* tetragonal samarium silver telluride (SmAgTe2) in P-421m, No. 113: hybrid DFT (HSE06) (remark: 4f levels left out) theoretical band-gap energy 1.45 eV
* Ba4Sr12LaAsS16 in P-1: r2SCAN+rVV10 net magnetic moment μ 0.00 Bohr magnetons per atom
* triclinic sodium nickel molybdenum oxide (NaNi7Mo8O32) in P1, No. 1: DFT (r2SCAN) largest local moment 1.62 μ_B, spontaneous magnetization 0.11 T, ferromagnetic stabilization energy relative to the lowest competing magnetic order -6 meV per magnetic atom
* WReON3H2 in Pm: the RPA on parting layers (on PBEsol's orbitals, with r2SCAN+rVV10's spacing and relaxation) E_exf (RPA) 93.5 meV/Å²
* tetragonal hafnium zirconium tungsten oxide (Hf7Zr8WO32) in I-42m, No. 121: DFT (r2SCAN) bulk elastic modulus 188 GPa
* monoclinic scandium niobium carbide (Sc4NbC4) in C2/m, No. 12: DFT (r2SCAN) (remark: the magnetic order is undecided) largest local moment 0.06 μ_B, spontaneous magnetization 0.09 T, absolute value of the spin polarization at E_F 13 %
* trigonal scandium hafnium indium nitride (ScHf2In2N2) in P-3m1, No. 164, no spin: DFT (r2SCAN) volume 16.5 Å^3/atom
* rhombohedral copper titanium sulfide (CuTiS2) in R3m, No. 160: hybrid DFT (HSE06) theoretical band-gap energy 0.34 eV
* triclinic Al3SbO7 in P-1, No. 2, (-241) slab: DFT (r2SCAN) ionization potential (IP) 7.62 eV
* triclinic NaNi17CuIn36Sn5 in P1, No. 1: DFT (r2SCAN) theoretical band-gap energy 0.00 eV
* orthorhombic Hf-Al compound HfAl2 in Cmmm, No. 65, (310) slab: DFT (r2SCAN) work function Φ 4.13 eV
* RbBiS2 in R-3m: HSE06+D3 theoretical smallest direct band-gap energy E_g,dir 2.47 eV, calculated density 5.48 g/cm³
* trigonal cesium lithium yttrium selenide (Cs2LiY3Se6) in P321, No. 150: r2SCAN+rVV10 mean specific surface energy of the Wulff polyhedron 0.39 J m-2, fractional area of the dominant set of symmetry-equivalent faces on the Wulff polyhedron 51 %, flatness of the Wulff construction 2.1, elongation of the equilibrium crystal shape 1, sphericity of the Wulff shape 0.81, formation energy at a particle size of 5 nm -1.867 eV per atom
* rhombohedral tantalum gold carbide (Ta6Au5C4) in R-3m, No. 166, (0001) slab: DFT (r2SCAN) E_ad (intact H2O, r2SCAN) -0.23 eV
* rhombohedral Hf21TlC14Sb13N in R3, No. 146: DFT (r2SCAN) formation energy per atom -0.81 eV per atom
* YSi in Pnma: DFT (r2SCAN) average energy of a set of vacancies 2.19 eV